a-InGaZnO (In:Ga:Zn = 3:2:1), O atom (of a hydroxyl; neighbours Ga at 1.90 Å (which has 4 O), Zn at 2.00 Å (5 O); H at 1.000 Å; 1.0 Å from the defect) at interstitial H (charge +1; as a hydroxyl; nearest metals Ga at 2.2 Å, Ga at 2.4 Å, Zn at 2.5 Å, In at 3.0 Å and In at 3.0 Å), 1 eV broadening, energy scale calibrated to ZnO's measured peak by LAK with a full core hole on r2SCAN geometries (remark: not checked against measurements; a learned potential made the glass) => oxygen K-shell absorption cross-section σ at the spectrum's only peak 1.78 Mb